DFT results

According to DFT-r2SCAN, GaAlBP3 [Imm2] has a directionally averaged hole effective mass (harmonic mean) of 0.289 m_e.
According to DFT-r2SCAN, Al4 Ga2 In1 P7 [Cm] has a directionally averaged hole effective mass (harmonic mean) of 0.381 m_e, a maximum phonon frequency at Γ (simulation cell) of 458.7 1/cm and an E_mix (ref. Ga₂Al₅P₇ and Ga₂In₅P₇, both Imm2) of 4.121 meV per atom.
According to BEEF-vdW, Cd3 Mg3 S5 Te1 [P3m1] (remark: doubtful: the gap is so narrow that the bands may be inverted) has a directionally averaged hole effective mass (harmonic mean) of 0.267 m_e.
According to DFT-PBEsol, PbYAgS2Se [Cmcm] (remark: doubtful) has a directionally averaged hole effective mass (harmonic mean) of 0.531 m_e.
According to DFT (LDA), Rb2Pt [Fm-3m] has a directionally averaged hole effective mass (harmonic mean) of 4.220 m_e, a Hill-averaged shear modulus G_H of 7.39 GPa, a VRH-averaged elastic modulus E of 19.67 GPa, a c11 of 32.30 GPa and a c12 of 12.88 GPa.
According to optB88-vdW, Cs1 H2 Si1 [C2] (remark: doubtful) has a directionally averaged hole effective mass (harmonic mean) of 5.733 m_e.
According to DFT-r2SCAN, Ba2 Cd1 F2 Se2 [P-4m2] has a directionally averaged hole effective mass (harmonic mean) of 0.920 m_e.
At the r2SCAN+D3(BJ) level, As2 S6 Ti1 [R3] shows a directionally averaged hole effective mass (harmonic mean) of 1.427 m_e and a maximum phonon frequency at Γ (simulation cell) of 413.1 1/cm.
According to DFT-r2SCAN, Mg2 S2 Se3 Te1 Zn4 [P1] has a directionally averaged hole effective mass (harmonic mean) of 0.413 m_e, a maximum phonon frequency at Γ (simulation cell) of 345.5 1/cm and an E_mix (ref. Mg₂Zn₄S₅Te and Mg₂Zn₄Se₅Te, both P3) of 6.307 meV per atom.
According to DFT-HSE06, Ag2 Cd1 Ge1 Te4 [I-42m] has a directionally averaged hole effective mass (harmonic mean) of 0.164 m_e.
At the MS-PBEl level, B2 Ba3 O6 P2 Sr3 [P-6m2] shows a directionally averaged hole effective mass (harmonic mean) of 1.084 m_e and an E_mix (ref. Sr₃BPO₃ and Ba₃BPO₃, both P63/mmc) of 14.01 meV per atom.
According to r2SCAN+rVV10, BeZn3Hg2S5Se [Cm] (remark: doubtful) has a directionally averaged hole effective mass (harmonic mean) of 0.401 m_e.
At the DFT-r2SCAN level, C5 Hf1 Si4 [P3m1] shows a directionally averaged hole effective mass (harmonic mean) of 0.676 m_e.
According to DFT-r2SCAN, Bi1 La1 O6 Sc2 [Imm2] (remark: doubtful) has a directionally averaged hole effective mass (harmonic mean) of 2.751 m_e.
According to DFT-PBEsol, Ca2 Mg1 S1 Te2 [Immm] has a directionally averaged hole effective mass (harmonic mean) of 0.627 m_e, a Hill-averaged shear modulus G_H of 29.17 GPa, a VRH-averaged elastic modulus E of 72.56 GPa, a polycrystalline Poisson's ratio ν (Hill average) of 0.244 and a longitudinal acoustic velocity (polycrystalline average) of 4.609 km/s.
At the DFT-r2SCAN level, ordered Sn₁.₅Ge₁.₅N₄ [R-3m] (remark: doubtful) shows a directionally averaged hole effective mass (harmonic mean) of 1.098 m_e.
At the DFT-PBEsol level, Li1 Mg1 Na1 S2 [I-4m2] shows a directionally averaged hole effective mass (harmonic mean) of 0.946 m_e.
According to DFT-r2SCAN, In1 Li1 O2 [I4₁/amd] has a directionally averaged hole effective mass (harmonic mean) of 0.964 m_e.
At the rSCAN level, C1 O3 Sr1 [Imm2] (remark: doubtful) shows a directionally averaged hole effective mass (harmonic mean) of 3.665 m_e.
At the DFT (LDA) level, Mg2 O4 Zr1 [C2/m] shows a directionally averaged hole effective mass (harmonic mean) of 0.913 m_e, a Hill-averaged shear modulus G_H of 61.54 GPa, a VRH-averaged elastic modulus E of 161.7 GPa, a polycrystalline Poisson's ratio ν (Hill average) of 0.314 and a longitudinal acoustic velocity (polycrystalline average) of 7.636 km/s.
According to DFT-PBEsol, RbScS2O8 [P-3m1] (remark: doubtful) has a directionally averaged hole effective mass (harmonic mean) of 3.255 m_e.
At the DFT (LDA) level, C2 Cs1 In1 S6 [R-3] shows a directionally averaged hole effective mass (harmonic mean) of 1.399 m_e.
At the r2SCAN+D3(BJ) level, O1 Se4 Zn5 [I-4m2] shows a directionally averaged hole effective mass (harmonic mean) of 0.319 m_e.
According to DFT-r2SCAN, KGaO2 [P63/mmc] (remark: doubtful) has a directionally averaged hole effective mass (harmonic mean) of 1.543 m_e.